[r²SCAN] pyrite-type cobalt phosphosulfide: shear modulus G = 139 GPa, elastic modulus = 324 GPa
[r²SCAN] LiMgF3 [R3c]: shear modulus G = 50 GPa, elastic modulus = 125 GPa